trigonal Rh2SrO6 (P-31m) by HISS => density of states within about 0.4 eV of the Fermi energy 0.187 states/eV per atom, spin polarization near EF -100 %, maximum atom-resolved spin moment 0.908 μB
(1 0 1) tetragonal PdCoZr4 surface (P4/mcc), 4.1-Å-thick slab by HSE12 (remark: doubtful: it includes the strain energy of another functional's geometry) => surface energy σ 1.77 J/m²
trigonal LiCsTeCl6 (P312) by SevenNet-l3i5+D3(BJ) (machine-learned potential) => E_form -1.35 eV/atom
monoclinic PtNbGe (P2_1/m) by DFT (PBEsol) (remark: without LO-TO splitting) => maximum zone-center phonon frequency (no LO-TO splitting) 277 1/cm
trigonal ordered GaTe0.5S0.5 (P-3m1), 2D sheet, 2 monolayers by rev-vdW-DF2 => cleaving energy 0.25 J/m²
trigonal SnNbHfS6 (P312), 2D sheet, 2 monolayers by WC => work function φ 5.81 eV
shandite Sn2Co3S2, neutral vacancy on the S sublattice (V_{S}), 28-atom supercell by DFT (r2SCAN) => density of states within about 0.4 eV of the Fermi energy 0.406 states/eV per atom, spin polarization near EF 18.21 %, total spin magnetic moment of the cell 8.016 μB, maximum atom-resolved spin moment 1.601 μB
In3Ga2AsSb4 (Cm) by HISS => calculated smallest valence-to-conduction band gap at the same k-point 0.588 eV, directional harmonic mean hole mass ⟨1/mh*⟩⁻¹ 0.082 m0
MnCo3Al4 (P4/mmm), neutral Mn-on-Co antisite (site 1 of 2), 32-atom cell by DFT (PBEsol) => density of states within about 0.4 eV of the Fermi energy 0.546 states/eV per atom, spin polarization near EF -26.71 %, total spin magnetic moment of the cell 8.022 μB, maximum atom-resolved spin moment 2.018 μB
CaHgI2 (R-3m), (11-20) surface, 6.6 Å film by HSEsol => calculated band gap Eg 4.12 eV
rhombohedral Tl2Pd3Se2 (R-3m), neutral vacancy on the Pd sublattice (V_{Pd}), 28-atom supercell by DFT (r2SCAN) => largest displacement magnitude among host-lattice atoms 0.257 Å
Ti2ZrHfS8, 2D sheet by DFT (r2SCAN) => conduction band minimum below the vacuum level 5.68 eV
(1 0 0) tetragonal Sr2Ca2SbBiO surface (I4mm), 11.9-Å-thick slab by hybrid DFT (HSE06) (remark: doubtful: it includes the strain energy of another functional's geometry) => surface energy σ 0.93 J/m²
(1 0 0) orthorhombic ordered K0.6Na0.4I surface (Immm), 9.5-Å-thick slab by DFT (LDA) => conduction band minimum below the vacuum level 2.59 eV
LT-PtTiGe, vanadium atom occupying a Ti lattice site, sublattice concentration 1/8 by OFR2 => ΔE_sub 1.75 eV
(1 1 0) orthorhombic silver aluminum telluride surface (Pmn2_1), 7.9-Å-thick slab by hybrid DFT (HSE06) => valence band maximum below the vacuum level 5.99 eV
orthorhombic Cu2BaO3 (Cmmm), neutral vacancy on the O sublattice (V_{O}) (3-fold site), 36-atom supercell by SOGGA11 => density of states within about 0.4 eV of the Fermi energy 0.301 states/eV per atom
orthorhombic rubidium triiodide (Pnma) by hybrid DFT (HSE06) => calculated band gap Eg 2.84 eV
ThIrSi3 (I4mm), (100) surface, 4.2 Å film by hybrid DFT (HSE06) => work function φ 4.49 eV
orthorhombic ScNaP2S6 (Fdd2) by DFT (PBEsol) => bulk modulus K 15 GPa
MnRhNiAl (F-43m), (110) surface, 6.2 Å film by DFT (PBEsol) => work function φ 4.75 eV
(1 0 0) tetragonal In2CuAgSe4 surface (I-42m), 8.9-Å-thick slab by HLE16 => conduction band minimum below the vacuum level 6.26 eV
tetragonal Sn4Ir (P4/nbm) by rev-vdW-DF2 (remark: doubtful: it includes the strain energy of another functional's geometry) => E_form -0.23 eV/atom
tetragonal AgLiSO4 (I-4) by MACE-MPA-0 (machine-learned potential) => atomic volume 14.8 Å³/atom